Relaxed structures from a DFT study of these cases:
- HfCl4 adsorbed on a full inhibitor layer of trimethoxy(propyl)silane (bound by Si(nPr)(OMe)3 + H* → SiC5H13O2* + CH4O; 2.0 per nm²) on amorphous WO3 with 4.1 OH per nm² (a model of tungsten's native oxide)
- the reaction O-H* + HfCl4 → O-HfCl3* + HCl at a full inhibitor layer of trimethoxy(propyl)silane (bound by Si(nPr)(OMe)3 + H* → SiC5H13O2* + CH4O; 2.0 per nm²) on amorphous WO3 with 4.1 OH per nm² (a model of tungsten's native oxide)
- the reaction O-[C5H13O2Si]* + HfCl4 → O-HfCl3* + [C5H13O2Si]Cl at a full inhibitor layer of trimethoxy(propyl)silane (bound by Si(nPr)(OMe)3 + H* → SiC5H13O2* + CH4O; 2.0 per nm²) on amorphous WO3 with 4.1 OH per nm² (a model of tungsten's native oxide)
- HfCl4 adsorbed on a full inhibitor layer of trimethoxy(propyl)silane (bound by Si(nPr)(OMe)3 + H* → SiC5H13O2* + CH4O; 2.0 per nm²), less one molecule per cell, on amorphous WO3 with 4.1 OH per nm² (a model of tungsten's native oxide)
- the reaction O-H* + HfCl4 → O-HfCl3* + HCl at a full inhibitor layer of trimethoxy(propyl)silane (bound by Si(nPr)(OMe)3 + H* → SiC5H13O2* + CH4O; 2.0 per nm²), less one molecule per cell, on amorphous WO3 with 4.1 OH per nm² (a model of tungsten's native oxide)
- the reaction O-[C5H13O2Si]* + HfCl4 → O-HfCl3* + [C5H13O2Si]Cl at a full inhibitor layer of trimethoxy(propyl)silane (bound by Si(nPr)(OMe)3 + H* → SiC5H13O2* + CH4O; 2.0 per nm²), less one molecule per cell, on amorphous WO3 with 4.1 OH per nm² (a model of tungsten's native oxide)

They can include metastable forms and reference structures, such as a clean host or a free molecule. Learned potentials proposed many of the starting structures, and made any amorphous part.

A slab (C10Cl4H30HfO79Si2W24), relaxed in r2SCAN+rVV10 with the first 41 atoms held:
150
Lattice="13 0 0 -6.5 11.2583 0 0 0 30" pbc="T T F"
O 9.265 6.312 6
O 4.03 7.802 6.834
O 5.083 1.396 6.901
O 6.802 7.093 6.995
W 8.525 6.497 7.505
O 9.619 2.319 7.848
W 5.19 7.299 7.954
O -4.59 11.031 8.09
O 8.461 4.839 8.161
O -3.351 7.589 8.39
W 5.209 1.922 8.495
O -0.436 8.037 8.541
O 4.078 3.421 8.591
O 6.772 2.964 8.651
O 0 2.267 8.779
O 4.562 5.848 8.786
O 1.914 5.646 9.039
W 8.707 3.062 9.056
O 5.324 8.605 9.173
O 6.236 0.538 9.312
O -2.498 9.727 9.434
O 3.776 1.086 9.534
O 7.17 6.813 9.628
W -1.751 8.041 9.59
W 3.143 4.679 9.686
W -3.952 10.958 9.659
O -5.116 9.355 10.006
O -2.032 6.262 10.066
O 8.383 1.628 10.191
O 9.856 3.882 10.182
O 2.038 3.284 10.321
W 0.402 2.379 10.408
O 1.269 0.734 10.642
W 6.707 8.163 10.662
O -0.513 4.042 10.75
W 7.045 0.512 11.014
O 11.819 1.503 11.228
O 2.555 7.682 11.188
O 1.342 10.29 11.179
O 3.686 5.254 11.291
O -0.996 8.367 11.286
O 5.662 9.814 11.32
W -1.933 4.948 11.442
O 5.256 7.283 11.629
O 5.373 0.183 11.743
O -3.5 10.372 11.772
O 9.24 5.737 11.952
O 7.722 7.867 12.191
W 5.088 11.232 12.197
O -1.001 6.101 12.441
W 3.587 7.051 12.37
O 7.282 1.611 12.557
O 3.236 1.658 12.615
O 3.429 11.006 12.708
O 0.637 2.725 12.796
O 10.581 3.744 12.773
W 3.883 0.122 12.938
W -0.688 8.191 13.169
W 8.796 6.779 13.335
O -2.711 7.729 13.303
O 1.034 8.757 13.268
O 3.647 8.481 13.53
O 12.573 -0.001 13.646
O 2.314 6.131 13.615
O -1.354 9.714 13.691
O 7.232 5.854 13.959
O 4.594 5.828 14.083
O 5.28 0.931 14.251
O 6.094 3.467 14.301
W 6.789 1.863 14.375
O 2.637 3.541 14.437
W 2.4 9.775 14.397
O 8.645 2.871 14.5
W 0.737 3.183 14.479
O 9.69 5.472 14.523
O -3.711 10.875 14.515
O 1.395 11.228 14.501
W 10.196 3.688 14.688
O -0.81 4.116 14.653
O 10.967 1.849 14.809
O -0.543 7.241 14.778
O 8.259 8.129 14.845
H -0.936 6.372 14.95
W 3.033 5.239 15.101
O 3.943 10.504 15.312
W 6.099 5.458 15.36
O 0.484 1.727 15.46
W -4.65 9.746 15.587
W 11.785 0.456 15.685
O 1.893 8.843 15.749
O 1.22 4.715 15.814
O 6.705 10.395 16.02
O 4.427 4.644 16.132
O 6.096 6.935 16.198
H 2.438 7.527 16.18
O 7.008 1.796 16.254
H 0.497 5.149 16.35
H -0.768 9.174 16.417
H -1.508 10.78 16.359
O 10.334 3.901 16.53
O 7.141 4.488 16.545
O 2.846 6.641 16.468
H 7.169 3.505 16.576
O -3.784 9.576 17.038
C -0.931 10.092 16.983
H 4.397 2.117 17.072
O -0.853 5.649 17.218
O 11.511 0.878 17.301
O 0.332 10.634 17.34
H 0.385 7.282 17.435
H -3.331 7.072 17.513
Si 7.008 0.945 17.712
Si -2.255 4.922 17.78
H 8.478 5.827 17.797
H -1.511 9.865 17.879
H 9.406 0.847 18.041
C -0.389 6.769 18.007
Cl 4.16 8.867 18.003
C 4.435 1.808 18.123
C -3.548 6.19 18.131
H -1.202 7.474 18.18
H 3.823 0.911 18.255
O 5.769 1.565 18.548
H -0.24 3.077 18.463
Hf 3.493 6.665 18.604
C 8.558 1.147 18.663
H 4.03 2.613 18.73
Cl 2.25 4.61 18.664
H 8.72 2.202 18.915
H 0.015 6.421 18.957
O -1.97 4.069 19.112
C -0.89 3.158 19.338
Cl 5.503 5.767 19.311
H 7.556 7.764 19.347
H -3.966 8.722 19.385
H 11.699 2.178 19.564
C -3.638 6.592 19.617
H 1.865 10.498 19.657
C -4.464 7.855 19.821
C 8.534 0.283 19.938
H -2.639 6.738 20.042
H 10.676 0.065 20.125
H -0.301 3.523 20.179
H 8.927 5.758 20.173
Cl 2.356 7.461 20.474
H 7.687 0.58 20.565
C 9.827 0.384 20.733
H -4.622 8.052 20.883
H 10.006 1.411 21.062
H 3.294 11.005 21.619

A slab (C10Cl4H30HfO79Si2W24), relaxed in r2SCAN+rVV10 with the first 41 atoms held:
150
Lattice="13 0 0 -6.5 11.2583 0 0 0 30" pbc="T T F"
O 9.265 6.312 6
O 4.03 7.802 6.834
O 5.083 1.396 6.901
O 6.802 7.093 6.995
W 8.525 6.497 7.505
O 9.619 2.319 7.848
W 5.19 7.299 7.954
O -4.59 11.031 8.09
O 8.461 4.839 8.161
O -3.351 7.589 8.39
W 5.209 1.922 8.495
O -0.436 8.037 8.541
O 4.078 3.421 8.591
O 6.772 2.964 8.651
O 0 2.267 8.779
O 4.562 5.848 8.786
O 1.914 5.646 9.039
W 8.707 3.062 9.056
O 5.324 8.605 9.173
O 6.236 0.538 9.312
O -2.498 9.727 9.434
O 3.776 1.086 9.534
O 7.17 6.813 9.628
W -1.751 8.041 9.59
W 3.143 4.679 9.686
W -3.952 10.958 9.659
O -5.116 9.355 10.006
O -2.032 6.262 10.066
O 8.383 1.628 10.191
O 9.856 3.882 10.182
O 2.038 3.284 10.321
W 0.402 2.379 10.408
O 1.269 0.734 10.642
W 6.707 8.163 10.662
O -0.513 4.042 10.75
W 7.045 0.512 11.014
O 11.819 1.503 11.228
O 2.555 7.682 11.188
O 1.342 10.29 11.179
O 3.686 5.254 11.291
O -0.996 8.367 11.286
O 5.661 9.815 11.292
W -1.936 4.945 11.441
O 5.259 7.278 11.618
O 5.389 0.175 11.749
O -3.493 10.375 11.774
O 9.205 5.734 12.015
O 7.704 7.859 12.218
W 5.109 11.228 12.192
O -1.013 6.107 12.433
W 3.588 7.054 12.368
O 7.309 1.629 12.542
O 3.253 1.687 12.52
O 3.444 11.003 12.685
O 0.555 2.663 12.764
O 10.58 3.755 12.778
W 3.877 0.161 12.917
W -0.681 8.211 13.176
O -2.724 7.737 13.305
O 1.038 8.782 13.273
W 8.791 6.809 13.38
O 3.655 8.493 13.52
O 2.329 6.145 13.594
O 6.119 11.204 13.625
O -1.361 9.72 13.715
O 4.632 5.806 14.102
O 5.286 1.001 14.201
O 2.544 3.567 14.219
O 7.221 6.04 14.244
O 6.227 3.514 14.307
W 6.832 1.843 14.359
W 0.707 3.181 14.426
W 2.426 9.799 14.379
O -3.701 11.001 14.496
O 1.403 11.255 14.47
O 8.717 2.824 14.563
O -0.758 4.252 14.617
O 9.676 5.458 14.555
O 11.116 1.898 14.663
W 10.24 3.703 14.702
H -0.744 6.26 14.793
O -0.545 7.213 14.752
O -4.677 8.245 14.891
W 3.04 5.187 15.053
O 3.96 10.591 15.234
W 6.062 5.298 15.44
O 0.542 1.747 15.466
W 11.826 0.506 15.648
W -4.583 9.868 15.612
O 1.97 8.884 15.758
O 4.376 4.336 15.949
O 1.319 4.589 15.902
O 6.764 10.496 16.063
O 6.976 1.731 16.235
H 2.526 7.463 16.171
O 2.98 6.595 16.391
O 10.469 3.801 16.541
H 0.597 4.998 16.467
H 7.251 3.377 16.625
O 7.136 4.357 16.615
O 5.681 6.534 16.618
H -0.698 8.623 16.928
O -0.259 10.615 16.882
O -3.667 9.743 17.035
O 11.423 0.995 17.213
O -0.657 5.384 17.405
H 4.074 2.013 17.453
Si 6.816 0.715 17.57
C -0.434 9.414 17.63
H -2.709 7.19 17.68
Cl 4.583 9.122 17.716
H 0.717 6.835 17.879
H 8.581 6.87 17.857
H 2.57 11.147 17.88
Si -1.917 4.439 17.954
H 3.986 0.347 18.092
H 0.511 2.855 18.087
H 0.492 9.137 18.144
C 4.322 1.365 18.299
H 8.952 1.577 18.296
C 8.443 0.611 18.418
C 0.029 6.18 18.404
C -3.466 6.847 18.395
Hf 4.268 6.849 18.374
H -1.24 9.522 18.363
O 5.727 1.392 18.56
Cl 3.455 4.616 18.715
O -1.35 3.306 18.945
H 8.884 4.826 18.915
C 9.813 5.403 18.868
C -0.059 2.704 19.009
H -0.683 6.79 18.963
H 0.596 5.542 19.082
H -0.186 1.637 19.177
H 3.816 1.748 19.183
H -3.778 8.819 19.263
C -3.516 7.81 19.577
Cl 6.134 6.598 19.745
H 0.497 3.142 19.84
C 8.404 0.249 19.911
H -2.817 5.419 19.901
Cl 2.601 7.659 19.857
H 1.458 10.516 20.039
H 3.943 10.793 20.031
H -2.546 7.853 20.081
H -4.252 7.479 20.31
H 7.751 0.951 20.436
H 10.254 1.247 20.421
C 9.796 0.26 20.527
H 9.761 0.011 21.589

A slab (C10Cl4H30HfO79Si2W24), relaxed in r2SCAN+rVV10 with the first 41 atoms held:
150
Lattice="13 0 0 -6.5 11.2583 0 0 0 30" pbc="T T F"
O 9.265 6.312 6
O 4.03 7.802 6.834
O 5.083 1.396 6.901
O 6.802 7.093 6.995
W 8.525 6.497 7.505
O 9.619 2.319 7.848
W 5.19 7.299 7.954
O -4.59 11.031 8.09
O 8.461 4.839 8.161
O -3.351 7.589 8.39
W 5.209 1.922 8.495
O -0.436 8.037 8.541
O 4.078 3.421 8.591
O 6.772 2.964 8.651
O 0 2.267 8.779
O 4.562 5.848 8.786
O 1.914 5.646 9.039
W 8.707 3.062 9.056
O 5.324 8.605 9.173
O 6.236 0.538 9.312
O -2.498 9.727 9.434
O 3.776 1.086 9.534
O 7.17 6.813 9.628
W -1.751 8.041 9.59
W 3.143 4.679 9.686
W -3.952 10.958 9.659
O -5.116 9.355 10.006
O -2.032 6.262 10.066
O 8.383 1.628 10.191
O 9.856 3.882 10.182
O 2.038 3.284 10.321
W 0.402 2.379 10.408
O 1.269 0.734 10.642
W 6.707 8.163 10.662
O -0.513 4.042 10.75
W 7.045 0.512 11.014
O 11.819 1.503 11.228
O 2.555 7.682 11.188
O 1.342 10.29 11.179
O 3.686 5.254 11.291
O -0.996 8.367 11.286
O 5.668 9.808 11.317
W -1.93 4.946 11.478
O 5.284 7.269 11.628
O 5.375 0.164 11.753
O -3.504 10.378 11.759
O 9.243 5.709 12.013
O 7.731 7.858 12.206
W 5.057 11.219 12.183
O -0.991 6.114 12.437
W 3.591 7.049 12.353
O 7.219 1.67 12.529
O 3.215 1.67 12.618
O 3.398 10.962 12.678
W 3.86 0.13 12.936
O 10.665 3.788 12.893
O 0.568 3.008 13.129
W -0.692 8.208 13.178
O 1.031 8.787 13.225
O -2.721 7.731 13.297
O 2.33 6.015 13.39
W 8.799 6.798 13.37
O 3.588 8.421 13.58
O 5.994 11.251 13.647
O -1.385 9.705 13.73
O 4.566 5.683 14.046
O 7.171 5.903 14.031
O 5.268 0.926 14.233
O 7.907 0.034 14.425
W 6.767 1.856 14.359
O 8.551 2.917 14.413
O 5.982 3.46 14.409
W 2.355 9.789 14.389
O -3.768 10.888 14.475
O 9.626 5.478 14.585
W 0.679 3.247 14.836
O 2.655 3.419 14.778
W 10.108 3.694 14.785
O -0.521 7.255 14.758
H -0.023 6.406 14.889
O 8.293 8.109 14.913
O 10.764 1.793 14.956
W 2.905 5.223 15.007
O -1 3.967 15.136
O 1.061 5.203 15.296
W 6.023 5.357 15.313
O 3.908 10.415 15.296
O 0.309 1.589 15.445
W -4.669 9.768 15.593
W 11.712 0.428 15.735
O 1.736 8.955 15.766
O 6.651 10.31 15.989
H 2.32 7.605 16.096
O 7.018 1.724 16.232
O 2.935 6.811 16.185
O 4.278 4.832 16.33
O 5.881 6.809 16.314
O 7.062 4.43 16.53
H 7.14 3.454 16.622
O 9.873 3.808 16.661
H -1.408 6.432 16.817
H -1.142 8.768 16.753
O -0.579 10.72 16.827
O -3.801 9.706 17.052
H 4.324 2.439 17.174
O 11.425 0.71 17.377
Si 6.679 0.719 17.533
Cl 1.197 3.305 17.539
H 0.234 6.282 17.51
C -0.774 9.479 17.492
C -0.83 6.198 17.708
H 8.05 6.495 17.662
Hf 4.292 6.52 17.828
H -3.363 7.214 17.8
H -0.207 4.185 17.878
H 0.168 9.1 17.903
H 2.104 10.598 18.019
H 3.729 1.027 18.083
C 4.356 1.921 18.138
O -1.077 4.812 18.09
Si 10.32 4.178 18.182
Cl 4.703 8.77 18.324
H -1.515 9.575 18.291
H 8.959 1.005 18.401
C 8.838 6.741 18.376
C 8.181 0.24 18.485
O 5.695 1.573 18.499
H -1.11 6.832 18.546
H 3.967 2.593 18.901
H 7.888 8.613 18.943
O 10.482 2.825 19.014
C 9.312 5.444 19.046
Cl 5.66 5.232 19.239
Cl 2.368 6.311 19.198
H 8.436 4.908 19.433
C 8.317 7.729 19.413
H 11.853 1.494 19.738
H -3.092 5.683 19.941
C 11.401 2.439 20.034
H 7.546 7.267 20.032
C 1.376 11.231 19.97
H -3.874 8.06 20.071
H 0.494 10.588 20.069
H -0.814 3.186 20.169
H 2.753 9.592 20.304
H 7.6 0.918 20.446
H 3.455 11.178 20.577
C 2.545 10.587 20.7
H 10.855 2.313 20.97
H 2.342 10.491 21.769

A slab (C10Cl3H29HfO79Si2W24), relaxed in r2SCAN+rVV10 with the first 41 atoms held:
148
Lattice="13 0 0 -6.5 11.2583 0 0 0 30" pbc="T T F"
O 9.265 6.312 6
O 4.03 7.802 6.834
O 5.083 1.396 6.901
O 6.802 7.093 6.995
W 8.525 6.497 7.505
O 9.619 2.319 7.848
W 5.19 7.299 7.954
O -4.59 11.031 8.09
O 8.461 4.839 8.161
O -3.351 7.589 8.39
W 5.209 1.922 8.495
O -0.436 8.037 8.541
O 4.078 3.421 8.591
O 6.772 2.964 8.651
O 0 2.267 8.779
O 4.562 5.848 8.786
O 1.914 5.646 9.039
W 8.707 3.062 9.056
O 5.324 8.605 9.173
O 6.236 0.538 9.312
O -2.498 9.727 9.434
O 3.776 1.086 9.534
O 7.17 6.813 9.628
W -1.751 8.041 9.59
W 3.143 4.679 9.686
W -3.952 10.958 9.659
O -5.116 9.355 10.006
O -2.032 6.262 10.066
O 8.383 1.628 10.191
O 9.856 3.882 10.182
O 2.038 3.284 10.321
W 0.402 2.379 10.408
O 1.269 0.734 10.642
W 6.707 8.163 10.662
O -0.513 4.042 10.75
W 7.045 0.512 11.014
O 11.819 1.503 11.228
O 2.555 7.682 11.188
O 1.342 10.29 11.179
O 3.686 5.254 11.291
O -0.996 8.367 11.286
O 5.69 9.82 11.341
W -1.936 4.939 11.458
O 5.26 7.285 11.63
O 5.38 0.155 11.74
O -3.506 10.362 11.761
O 9.217 5.753 11.976
O 7.714 7.883 12.207
W 5.097 11.236 12.211
W 3.581 7.037 12.361
O 3.253 1.67 12.536
O 7.238 1.651 12.532
O -1.013 6.103 12.459
O 3.441 10.968 12.704
O 10.573 3.765 12.791
W 3.87 0.134 12.91
O 0.573 2.801 12.889
W -0.693 8.19 13.181
W 8.806 6.815 13.35
O -2.721 7.756 13.283
O 1.036 8.773 13.27
O 2.279 6.011 13.445
O 3.584 8.406 13.593
O 12.56 0.037 13.673
O -1.364 9.712 13.696
O 4.569 5.68 14.006
O 7.161 5.986 14.037
O 5.269 0.94 14.226
O 6.027 3.484 14.34
W 6.773 1.861 14.353
O 8.583 2.88 14.424
W 2.359 9.774 14.413
O 7.914 0.024 14.458
O 2.648 3.357 14.51
O 9.614 5.479 14.534
O -3.755 10.945 14.464
W 0.682 3.214 14.577
W 10.126 3.698 14.74
O -0.947 4.049 14.782
O -0.569 7.283 14.798
O 10.859 1.815 14.878
O -4.7 8.173 14.901
W 2.895 5.136 14.977
H -0.662 6.355 15.073
W 6.014 5.361 15.268
O 3.945 10.439 15.311
O 0.391 1.763 15.568
O 1.145 4.909 15.551
W -4.628 9.818 15.593
W 11.733 0.446 15.722
O 1.793 8.947 15.805
O 6.708 10.41 16.044
H 2.342 7.503 16.121
O 6.993 1.795 16.226
O 4.284 4.669 16.225
O 2.926 6.698 16.183
O 5.756 6.744 16.358
O 7.09 4.456 16.468
H 7.186 3.482 16.577
O 10.053 3.82 16.579
H -0.954 8.812 16.885
O -0.419 10.776 16.908
O -3.713 9.746 17.021
O 11.403 0.777 17.347
H 4.299 2.388 17.375
O -1.225 5.547 17.354
Si 6.792 0.816 17.575
H 8.048 6.553 17.578
C -0.628 9.558 17.609
H 0.317 6.832 17.743
H -3.36 7.268 17.695
Hf 4.249 6.234 17.846
H 2.508 11.111 17.828
Si -2.372 4.556 17.971
H 0.116 3.106 18.11
H 0.301 9.21 18.071
H 3.875 0.912 18.281
H 8.967 1.534 18.278
C 4.429 1.854 18.322
C -0.542 6.412 18.263
C 8.848 6.79 18.283
C 8.423 0.587 18.394
H -1.401 9.673 18.374
O 5.811 1.612 18.59
H -1.203 7.218 18.592
Cl 3.959 8.429 18.604
Cl 2.467 5.036 18.838
C 9.356 5.487 18.915
H 7.865 8.642 18.882
C -0.435 2.934 19.038
O -1.767 3.433 18.963
H 4.039 2.477 19.124
H -0.178 5.866 19.136
H -0.48 1.865 19.236
H 8.52 4.843 19.199
Cl 5.842 5.267 19.264
C 8.343 7.772 19.335
C 8.4 0.207 19.882
H 0.092 3.435 19.852
H -3.13 5.716 19.86
H 7.618 7.294 19.994
H -3.83 8.134 19.951
H 1.541 10.437 19.993
H 4.011 10.983 20.002
H 7.684 0.842 20.41
C 9.777 0.346 20.518
H 10.12 1.382 20.457
H 9.761 0.052 21.569

A slab (C10Cl4H30HfO79Si2W24), relaxed in r2SCAN+rVV10 with the first 41 atoms held:
150
Lattice="13 0 0 -6.5 11.2583 0 0 0 30" pbc="T T F"
O 9.265 6.312 6
O 4.03 7.802 6.834
O 5.083 1.396 6.901
O 6.802 7.093 6.995
W 8.525 6.497 7.505
O 9.619 2.319 7.848
W 5.19 7.299 7.954
O -4.59 11.031 8.09
O 8.461 4.839 8.161
O -3.351 7.589 8.39
W 5.209 1.922 8.495
O -0.436 8.037 8.541
O 4.078 3.421 8.591
O 6.772 2.964 8.651
O 0 2.267 8.779
O 4.562 5.848 8.786
O 1.914 5.646 9.039
W 8.707 3.062 9.056
O 5.324 8.605 9.173
O 6.236 0.538 9.312
O -2.498 9.727 9.434
O 3.776 1.086 9.534
O 7.17 6.813 9.628
W -1.751 8.041 9.59
W 3.143 4.679 9.686
W -3.952 10.958 9.659
O -5.116 9.355 10.006
O -2.032 6.262 10.066
O 8.383 1.628 10.191
O 9.856 3.882 10.182
O 2.038 3.284 10.321
W 0.402 2.379 10.408
O 1.269 0.734 10.642
W 6.707 8.163 10.662
O -0.513 4.042 10.75
W 7.045 0.512 11.014
O 11.819 1.503 11.228
O 2.555 7.682 11.188
O 1.342 10.29 11.179
O 3.686 5.254 11.291
O -0.996 8.367 11.286
O 5.673 9.832 11.315
W -1.944 4.913 11.472
O 5.275 7.274 11.628
O 5.37 0.192 11.737
O -3.499 10.393 11.771
O 9.214 5.765 11.992
O 7.713 7.864 12.212
W 5.104 11.232 12.218
W 3.591 7.039 12.35
O -1.025 6.115 12.449
O 7.26 1.648 12.536
O 3.223 1.688 12.621
O 3.451 10.953 12.704
O 10.585 3.759 12.771
W 3.871 0.151 12.946
O 0.68 2.894 12.892
W -0.709 8.155 13.154
O 1.013 8.643 13.324
W 8.759 6.782 13.37
O 2.442 5.977 13.469
O -2.729 7.695 13.453
O 3.616 8.444 13.567
O -1.372 9.687 13.647
O 6.079 11.176 13.684
O 7.261 5.828 14.102
O 5.288 0.954 14.191
O 4.694 5.847 14.159
W 6.822 1.844 14.373
W 2.409 9.749 14.42
O 1.399 11.198 14.397
O 8.62 2.812 14.511
O 6.132 3.466 14.47
O -3.756 10.926 14.505
O 10.939 1.776 14.591
W 0.712 3.258 14.583
O 9.667 5.428 14.577
O 2.595 3.475 14.842
W 10.156 3.678 14.833
O -0.921 4.065 14.783
O -0.556 7.125 14.799
O 8.135 8.237 14.822
H -1.335 6.566 14.949
W 3.096 5.292 15.13
H 0.502 5.912 15.214
O 0.42 1.694 15.404
O 1.109 5.141 15.39
O 3.914 10.512 15.36
W 6.091 5.404 15.459
W 11.733 0.538 15.637
W -4.758 9.845 15.576
O 1.842 8.905 15.806
H -2.934 7.327 16.108
O 6.598 10.469 16.115
O 6.98 1.574 16.244
O 4.463 4.62 16.211
H 2.352 7.518 16.222
O 2.921 6.695 16.281
O 6.125 6.823 16.382
H -1.491 8.697 16.433
O 10.229 3.586 16.61
O -0.743 10.572 16.552
H 7.115 3.373 16.754
O 7.198 4.354 16.793
O -3.908 9.653 17.03
H -2.107 6.106 17.104
O 8.811 6.109 17.113
C -2.959 6.792 17.054
O 11.341 1.248 17.17
H 4.266 2.267 17.161
C -1 9.32 17.17
Si 6.557 0.449 17.411
H -0.073 8.824 17.475
H 3.612 0.753 17.834
Cl 0.12 3.616 17.786
H -2.876 7.532 17.846
H 1.642 9.977 17.758
C 4.238 1.624 18.047
H -1.656 9.435 18.037
Si 8.34 4.969 18.197
H 8.88 0.197 18.274
C 1.445 10.897 18.316
O 5.55 1.215 18.435
H 7.118 7.602 18.501
Hf 11 2.938 18.712
Cl 8.35 2.779 18.767
H 3.803 2.185 18.873
O 9.911 4.861 19.011
H 6.117 5.168 19.071
H 4.759 7.214 19.182
C 7.067 5.615 19.388
C 6.903 7.147 19.47
H -3.431 6.788 19.702
H 1.812 8.48 19.701
H -1.735 6.24 19.772
C 1.118 10.531 19.775
Cl 10.811 0.875 19.899
C -2.772 5.948 19.915
C 5.502 7.551 19.91
H 0.064 10.254 19.874
H 5.416 8.636 19.998
H 7.634 7.555 20.174
H 3.047 9.638 20.194
C 1.989 9.389 20.283
H 7.75 0.158 20.403
H 7.263 5.193 20.379
Cl -1.043 3.674 20.768
H -2.919 5.611 20.938
H 5.245 7.113 20.877
H 1.782 9.163 21.33

A slab (C5Cl3H17HfO77SiW24), relaxed in r2SCAN+rVV10 with the first 41 atoms held:
128
Lattice="13 0 0 -6.5 11.2583 0 0 0 30" pbc="T T F"
O 9.265 6.312 6
O 4.03 7.802 6.834
O 5.083 1.396 6.901
O 6.802 7.093 6.995
W 8.525 6.497 7.505
O 9.619 2.319 7.848
W 5.19 7.299 7.954
O -4.59 11.031 8.09
O 8.461 4.839 8.161
O -3.351 7.589 8.39
W 5.209 1.922 8.495
O -0.436 8.037 8.541
O 4.078 3.421 8.591
O 6.772 2.964 8.651
O 0 2.267 8.779
O 4.562 5.848 8.786
O 1.914 5.646 9.039
W 8.707 3.062 9.056
O 5.324 8.605 9.173
O 6.236 0.538 9.312
O -2.498 9.727 9.434
O 3.776 1.086 9.534
O 7.17 6.813 9.628
W -1.751 8.041 9.59
W 3.143 4.679 9.686
W -3.952 10.958 9.659
O -5.116 9.355 10.006
O -2.032 6.262 10.066
O 8.383 1.628 10.191
O 9.856 3.882 10.182
O 2.038 3.284 10.321
W 0.402 2.379 10.408
O 1.269 0.734 10.642
W 6.707 8.163 10.662
O -0.513 4.042 10.75
W 7.045 0.512 11.014
O 11.819 1.503 11.228
O 2.555 7.682 11.188
O 1.342 10.29 11.179
O 3.686 5.254 11.291
O -0.996 8.367 11.286
O 5.67 9.845 11.296
W -1.928 4.94 11.453
O 5.28 7.297 11.639
O 5.361 0.183 11.73
O -3.509 10.383 11.767
O 9.248 5.735 12.021
O 7.754 7.876 12.195
W 5.104 11.229 12.217
O -0.995 6.112 12.441
W 3.582 7.042 12.366
O 7.233 1.652 12.514
O 3.207 1.679 12.62
O 3.455 10.945 12.706
O 0.646 2.929 12.831
O 10.653 3.747 12.785
W 3.868 0.144 12.934
W -0.725 8.152 13.18
W 8.746 6.789 13.372
O -2.703 7.671 13.443
O 1.007 8.661 13.364
O 2.391 6.004 13.457
O 3.6 8.453 13.576
O -1.381 9.692 13.641
O 6.1 11.136 13.677
O 7.247 5.864 14.036
O 4.661 5.846 14.11
O 5.273 0.929 14.212
W 6.768 1.887 14.342
O 6.066 3.483 14.343
O 8.601 2.846 14.367
W 2.375 9.751 14.427
O 1.422 11.232 14.4
W 0.75 3.244 14.529
O -3.729 10.897 14.506
O 10.948 1.712 14.566
O 9.672 5.425 14.624
O 2.624 3.493 14.745
W 10.132 3.67 14.7
O -0.557 7.182 14.846
O 8.208 8.19 14.844
O -0.906 3.972 14.898
W 3.1 5.31 15.108
H -1.368 6.756 15.166
O 0.486 1.67 15.318
H 0.481 5.828 15.343
O 3.958 10.487 15.381
O 1.114 5.078 15.452
W 6.104 5.46 15.474
W 11.78 0.483 15.581
W -4.672 9.799 15.606
O 1.827 8.994 15.865
O 6.682 10.452 16.104
O 7.019 1.727 16.209
O 4.457 4.674 16.2
O 2.891 6.742 16.215
H 2.296 7.539 16.232
O 6.122 6.943 16.291
O 10.135 3.432 16.512
H 7.264 3.508 16.632
O 7.196 4.485 16.609
O -0.519 10.686 16.827
H -1.164 8.747 16.863
O -3.778 9.609 17.032
O 11.515 1.265 17.145
H 4.38 2.432 17.411
Si 6.767 0.686 17.497
C -0.737 9.474 17.551
H 2.313 10.697 17.668
Cl -1.365 5.668 17.938
H 0.205 9.073 17.936
Hf -1.479 3.304 17.962
Cl 0.872 3.033 18.085
H 3.881 0.904 18.181
H 9.064 1.089 18.181
C 8.377 0.242 18.276
C 4.476 1.812 18.307
H -1.437 9.63 18.375
O 5.845 1.487 18.565
H 4.1 2.373 19.161
H 3.355 9.538 19.63
C 1.814 11.057 19.745
H 1.003 10.337 19.892
Cl 10.529 2.859 19.994
H 3.956 11.137 20.068
C 3.127 10.439 20.206
H 8.061 0.663 20.365
H 3.092 10.162 21.261

A molecule (C5ClH13O2Si), relaxed in r2SCAN+rVV10:
22
C5ClH13O2Si
Si 0.249 -0.28 0.591
C -1.718 -0.161 -2.096
C -1.906 -1.25 -1.048
C -1.503 -0.814 0.366
H -2.253 0.75 -1.817
H -0.665 0.102 -2.213
H -2.088 -0.485 -3.07
H -2.954 -1.563 -1.035
H -1.326 -2.132 -1.332
H -2.126 0.027 0.692
H -1.685 -1.622 1.082
C 1.586 1.752 -0.693
O 0.495 1.233 0.05
H 2.538 1.565 -0.19
H 1.626 1.306 -1.689
H 1.44 2.827 -0.788
C 1.803 0.075 2.746
O 0.589 -0.396 2.176
H 2.66 -0.475 2.348
H 1.938 1.143 2.548
H 1.752 -0.08 3.822
Cl 1.548 -1.52 -0.45
